Q: What does r²SCAN give for WNa$_2$O$_4$ (Fddd)?
A: The enthalpy of formation is -2.29 eV atom⁻¹.
As measured, WNa2O4 (cubic, Fd-3m) has a formation enthalpy of -1546.8 kJ/mol, or -2.2903 eV/atom (298 K).